Simulation summary

PBE0-D3(BJ)//ωB97X-D3(BJ) gives gaseous CrS (name: chromium monosulfide) (remark: not checked against measurements) a first vertical ionization energy of 7.71 eV, an AIE of 7.71 eV, a vertical EA of 1.66 eV, an electron affinity E(optimized neutral) − E(optimized anion) of 1.66 eV and an anion VDE of 1.67 eV. ωB97M-V//ωB97X-D3(BJ) predicts that gaseous HfEt(NMe2) (name: (dimethylamido)(ethyl)hafnium) (remark: not checked against measurements; the spin-orbit correction may lower a closed shell slightly too much) has a first vertical ionization energy of 6.31 eV and a first adiabatic ionization energy (cation relaxes to a rearranged structure) of 5.92 eV.